DFT results

## La–vacancy complex in HfO2 with the vacancy on an adjacent fourfold site at Δμ(O) = −4.1 eV
VASP (PBEsol, Makov-Payne) results
ionic relaxation energy for the first excess electron: 0.984 eV
optical detrapping energy of the first captured electron: 2.49 eV